Simulation summary

| Formula | Space group | Case | Method | Remark | Total spin population on the O atoms [electrons] | Total spin population on the Si atoms [electrons] | Total spin population on the Ta atoms [electrons] | Total spin population on the Zr atoms [electrons] |
|---|---|---|---|---|---|---|---|---|
| monoclinic zirconia | P2_1/c | silicon–tantalum complex (Si_Zr–Ta_Zr), spin-1/2 center with charge 0 and roughly C1 symmetry | HSE06 | this charge is never the stable one | 0.34 | 0.61 | 0.01 | 0.04 |